First-principles data

zinc blende AlP (space group F-43m, cubic), Cu interstitial (Cu_i), charge +1 / DFT (PBEsol) / copper–phosphorus distance for the 4 closest phosphorus neighbors: 2.39 angstrom / stretching force constant between copper and each of its 4 nearest phosphorus atoms: 2.6 eV/Å² / copper–aluminum distance for the 6 closest aluminum neighbors: 2.79 angstrom / stretching force constant between copper and each of its 6 nearest aluminum atoms: 1.0 eV/Å²